Computed values

Q: What does RPBE give for monoclinic In4TeSe2S (Pm, no. 6) (remark: doubtful: it includes the strain energy of another functional's geometry)?
A: The energy of mixing from In4Se3S and In4Te3S in the Pm structure is 6.855 meV/atom.